r2SCAN+rVV10 run on uncovered (111) face of palladium, surface Pd atom (bonded to 9 Pd, and to Si of the adsorbate; level with the adsorbate-free surface's top heavy atom; one of 2 alike) beside reacted SiHCl3 (split into Cl3Si (on Pd) and H (on Pd)), coverage 0.95 × 10¹⁴ cm⁻² (remark: other products may be lower) finished: shortest Pd-Pd bond distance = 2.73 Å, longest Pd–Pd bond length = 2.81 Å, Pd–Si bond length to the adsorbate = 2.39 Å